DFT results

r2SCAN+rVV10 predicts that the reaction AcOH → OAc* + H* (by O-H scission, opening one of the surface's Si-O bonds; AcOH = acetic acid) on model SiOCH: methylated a-SiO2, 2.8 Si-CH3 nm⁻², 1.4 OH nm⁻² (1.45 nm² cell) (remark: one patch of a glass that a learned potential made; the slab may have a lower form) has a H-O distance of the bond formed in the reaction, in the product geometry of 0.96 angstrom and an O-Si distance of the bond formed in the reaction, in the product geometry of 1.64 angstrom.